Formula & Space group & System & Functional & B acceptor ionization energy [eV] & Depth of the deepest CTL from the closest band edge [eV] \\
\hline
CaSiN2 & P212121 & B on Si's site & r2SCAN, against HSE06's band edges & 1.10 & 1.10 \\